Calculated properties

| Compound | Symmetry | System | Method | Electronic density of states near the Fermi level (within about 0.2 eV) [states/eV per atom] | Spin polarisation of the electronic states near the Fermi level [%] | Largest single-site spin moment (m_max) [Bohr magnetons] |
|---|---|---|---|---|---|---|
| hexagonal Ni6CuGe | P-6m2, hexagonal | uniaxial strain ∥ [1-100]: +3% | LDA | 1.427 | -25.16 | 0.177 |